Calculated properties

With r²SCAN, we obtain for an O atom (bonded to 1 In and 3 Zn; 2.56 Å from the defect) at an O vacancy (charge +2; the missing O was bonded to 1 In, 2 Ga and 1 Zn; nearest metals Ga at 2.1 Å, In at 2.2 Å, Ga at 2.3 Å, Zn at 2.4 Å and Ga at 3.6 Å) in a-InGaZnO4 (cooling rate 270 K/ps) (remark: not checked against measurements; a learned potential made the glass; without the cell's charged background, about 0.2 eV higher per unit of positive charge; with the core hole its sign may differ) an O 1s XPS binding energy shift (initial-state approximation) referenced to the mean of all O sites in the defect-free film of 0.21 eV and a ΔEB(O 1s, initial state) with respect to the same site in the defect-free cell of 0.57 eV.